First-principles data

| compound | case | functional | remark | ¹¹⁵In nuclear quadrupole coupling constant (C_Q) [MHz] | quadrupolar asymmetry parameter ηQ |
|---|---|---|---|---|---|
| a-InGaZnO₄ (low density, 5.24 g/cc) | In atom (with a share of the trapped electrons; neighbours O at 2.11, 2.12, 2.15 and 2.42 Å; nearest metal Zn at 2.73 Å; 1.71 Å from the defect) at an O vacancy (charge 0; the missing O was bonded to 2 In and 2 Zn; nearest metals In at 1.7 Å, Zn at 1.9 Å, In at 2.1 Å, Zn at 2.1 Å and Ga at 3.4 Å) | HSE06 on r2SCAN geometries | such values missed their lab check, which had only other elements; a learned potential made the glass | -293 | 0.49 |